CuNi2Zr (I4/mmm) / PBEsol / lowest optical phonon at the zone centre (negative if imaginary): 144.7 cm⁻¹ / resistivity from phonons at 300 K (in the basal plane): 12.76 μΩ cm / resistivity from phonons at 300 K (along c): 13.84 μΩ cm / electron-phonon coupling constant λ: 0.204 / electrons' mean free path at 300 K: 10.59 nm
Na2TeBr4I2 (I4/m) / MACE-MPA-0 (machine-learned potential) / lowest optical phonon at the zone centre (negative if imaginary): -34.70 cm⁻¹
SnGeSeTe (P21/m) / optB88-vdW / lowest optical phonon at the zone centre (negative if imaginary): 25.52 cm⁻¹
AgCuAl2 (P63mc) / MACE-MPA-0 (machine-learned potential) / lowest optical phonon at the zone centre (negative if imaginary): 29.07 cm⁻¹
GaCdAgSe3 (Cm), at the lattice parameters of AgCdInSe3 / r2SCAN / lowest optical phonon at the zone centre (negative if imaginary): 36.25 cm⁻¹
Cr2ZrSiC4 (P3m1) / MACE-MPA-0 (machine-learned potential) / lowest optical phonon at the zone centre (negative if imaginary): 99.65 cm⁻¹
Cd3SSeTe (Imm2) / r2SCAN / lowest optical phonon at the zone centre (negative if imaginary): 35.48 cm⁻¹ / mean lattice thermal conductivity at 300 K: 4.523 W/(m K) / mean lattice thermal conductivity at 300 K with a single isotope of each element: 4.598 W/(m K)
In2LiAuO4 (P-6m2), at 4 GPa / HISS / lowest optical phonon at the zone centre (negative if imaginary): -139.7 cm⁻¹
RuNiCaSi2 (I-4m2) / HSE06 / lowest optical phonon at the zone centre (negative if imaginary): 196.5 cm⁻¹
TaZrScO6 (P42nm) / r2SCAN / lowest optical phonon at the zone centre (negative if imaginary): 64.96 cm⁻¹ / mean electronic relative permittivity: 4.774 / long-wavelength refractive index (mean over directions): 2.185 / birefringence (extraordinary less ordinary index): 0.120
HfFe5 (F-43m), at 5 GPa / r2SCAN / lowest optical phonon at the zone centre (negative if imaginary): 170.7 cm⁻¹
ZrW3Se7Te (P3m1) / r2SCAN+D3(BJ) / lowest optical phonon at the zone centre (negative if imaginary): 13.74 cm⁻¹
Zn2Pd2Ca (I4/mmm) / PET-MAD-S 1.6 (machine-learned potential) / lowest optical phonon at the zone centre (negative if imaginary): 83.98 cm⁻¹
SnMnNa2Cl6 (R3) / r2SCAN / lowest optical phonon at the zone centre (negative if imaginary): 72.79 cm⁻¹
TaLi3Se2Te2 (Cmm2) / HISS / lowest optical phonon at the zone centre (negative if imaginary): 41.41 cm⁻¹
Al3Ni5 (Cmmm), +3% biaxial strain parallel to (010), zero out-of-plane strain / r2SCAN / lowest optical phonon at the zone centre (negative if imaginary): 111.4 cm⁻¹
MAX-phase GaMo2C, under uniaxial strain of +2% in the [1-100] direction, other dimensions fixed / PBEsol / lowest optical phonon at the zone centre (negative if imaginary): 77.93 cm⁻¹
GeSi2 (P-3m1), -1.5% equibiaxial strain in (0001) / PBEsol / lowest optical phonon at the zone centre (negative if imaginary): 73.17 cm⁻¹ / mean lattice thermal conductivity at 300 K: 64.43 W/(m K) / lattice thermal conductivity across the c axis at 300 K: 70.03 W/(m K) / lattice thermal conductivity along the c axis at 300 K: 53.22 W/(m K) / mean lattice thermal conductivity at 300 K with a single isotope of each element: 73.69 W/(m K)
A15 IrMo3, under uniaxial strain of +2% in the [111] direction, other dimensions fixed / PBEsol / lowest optical phonon at the zone centre (negative if imaginary): 83.24 cm⁻¹
Ni5Sc (F-43m), -0.8% equibiaxial strain in (111) / PET-OMAD-S (machine-learned potential) / lowest optical phonon at the zone centre (negative if imaginary): 100.2 cm⁻¹
black P / r2SCAN+D3(BJ) / lowest optical phonon at the zone centre (negative if imaginary): 134.8 cm⁻¹
GaPt2Sr2Ge (P4mm) / HSE06 / lowest optical phonon at the zone centre (negative if imaginary): -37.11 cm⁻¹
Ga3AlN3As (P3m1) / PBEsol / lowest optical phonon at the zone centre (negative if imaginary): 49.26 cm⁻¹
ZnAg2Ba (R-3m) / MACE-MPA-0 (machine-learned potential) / lowest optical phonon at the zone centre (negative if imaginary): 31.74 cm⁻¹
Mo2SrSi2C (P4/mmm), shear strain of +3.6% between the [100] and [001] directions / HSE06 / lowest optical phonon at the zone centre (negative if imaginary): 138.6 cm⁻¹
BiSnNb6 (Pm-3) / HSE06 / lowest optical phonon at the zone centre (negative if imaginary): 91.51 cm⁻¹
Cu2TeS (Cmc21) / HSE06 / lowest optical phonon at the zone centre (negative if imaginary): 33.58 cm⁻¹
CsRbH2Br4 (I422) / r2SCAN / lowest optical phonon at the zone centre (negative if imaginary): 27.02 cm⁻¹ / mean electronic relative permittivity: 2.663 / long-wavelength refractive index (mean over directions): 1.632 / birefringence (extraordinary less ordinary index): -0.146
Ta2WTi (Fm-3m), on the lattice of Ta2WCu / PET-OMat-S (machine-learned potential) / lowest optical phonon at the zone centre (negative if imaginary): 132.9 cm⁻¹
BaO4 (P2/m) / r2SCAN+D3(BJ) / lowest optical phonon at the zone centre (negative if imaginary): -67.13 cm⁻¹
IrRu4MoNb2 (P4/mmm) / PBEsol / lowest optical phonon at the zone centre (negative if imaginary): 116.7 cm⁻¹ / resistivity from phonons at 300 K (in the basal plane): 21.63 μΩ cm / resistivity from phonons at 300 K (along c): 25.25 μΩ cm / electron-phonon coupling constant λ: 0.922 / electrons' mean free path at 300 K: 3.379 nm
Sn3Ag2Ca (P6/mmm), at the lattice parameters of BaAg2Sn3 / MACE-MPA-0 (machine-learned potential) / lowest optical phonon at the zone centre (negative if imaginary): -38.54 cm⁻¹